Crystal; Space group; Case; Functional; Remark; E_b of interstitial Br to the vacancy (no ZPE, E_b > 0 for attraction) [eV]; Br–vacancy binding energy (relative to interstitial Br, positive for attraction, with r2SCAN ZPE correction) [eV]
hafnium nitride (HfN); No. 225; Br bound to the Hf vacancy, Br with 6 N and 4 Hf neighbors; RPBE on rescaled r²SCAN geometries; "not checked against measurements; the small cell strains the interstitial, raising its energy"; 4.67; 4.68
Ni2Al3; P-3m1; Br trapped at a vacancy of Ni, Br next to 7 Al; PBEsol on rescaled r²SCAN geometries; "not checked against measurements; the lowest interstitial has a host atom off its site, which may take a high barrier to reach"; 1.34; 1.34